An N atom (in C4H12N2Zr; bonded to 2 C and Zr) of the adsorbed product of the step O-H* + O-Zr(NMe2)3* → (O)2Zr(NMe2)2* + HNMe2 (earlier: Zr(NMe2)4 binds at O-H and loses NMe2 as HNMe2) on InGaZnO4 (amorphous, 6.9 surface OH per nm²) (surface concentration Γ = 0.86 nm⁻²) was studied in PBEsol ΔSCF on r2SCAN+rVV10 geometries (remark: not checked against measurements; one small patch, and a learned potential made the glass; the surface is metastable, as it has a lower form; the product may have lower forms), where its core-level N 1s binding-energy shift (relative to N bonded to 2 C and Zr in gaseous Zr(NMe2)4) equals -0.64 eV.
Within r2SCAN+rVV10, NaCl-type CaO with 8 Zn substituted for Ca per 16 formula units (single stress-free SQS cell, P1, axes apc ≤ bpc ≤ cpc) (remark: this method missed its lab check) is found to have a soft-mode frequency along a of 35 cm-1, a soft-mode frequency along b of 35 cm-1, a soft-mode frequency along c of 280 cm-1, a soft-mode share of the ionic permittivity along a of 0.55, a soft-mode share of the ionic permittivity along b of 0.11 and a soft-mode share of the ionic permittivity along c of 0.13.
Within PBEsol ΔSCF on r2SCAN+rVV10 geometries, a C atom (bonded to 3 H and C; one of 4 alike) of intact adsorbed Zr(OEt)4 on α-cristobalite SiO2(101) with 4.9 Q³ silanols/nm² (surface concentration Γ = 0.61 nm⁻²) (remark: its lab check passed, but had no case like this) is found to have a core-level C 1s binding energy (from the vacuum level of the adsorbate-free surface, calibrated to one measured line) of 290.16 eV.
Within r2SCAN + T-matrix and Boltzmann transport, Sc on C's site in 4H-SiC [P63mc] (4H polytype, hexagonal (h) C site, charge +3, 2 unpaired electrons, Sc relaxed off the site, like an interstitial beside a vacancy, no free-carrier scattering, 1e20 defects/cm³, averaged over directions) (remark: this method missed its lab check on dopants that give free carriers; the defect's scattering is probably a little low; leaves out scattering by the defect's spin or reorientation) is found to have a reduction of the lattice thermal conductivity at 300 K of 67 % and an added thermal resistivity at 300 K of 4.8 m K/kW.